| Compound | Symmetry | Theory | Average distance from Lu to its 7 nearest neighbors [Å] | Average distance from Sc to its 7 nearest neighbors [Å] |
|---|---|---|---|---|
| La$_2$LuScO$_6$ | Pm, #6 | PBEsol | 2.452 | 2.401 |